Calculated properties

amorphous form of InGaZnO$_{4}$, 12 O atoms (those within 4 Å of the defect) at an O vacancy (charge 0; the missing O was bonded to 1 Ga and 2 Zn; nearest metals Zn at 1.6 Å, Ga at 1.7 Å, Zn at 1.8 Å, Zn at 2.7 Å and Zn at 3.3 Å) by DFT (r2SCAN) (remark: not checked against measurements; a learned potential made the glass) => mean initial-state chemical shift in O 1s binding energy with respect to the same sites in the defect-free host 0.02 eV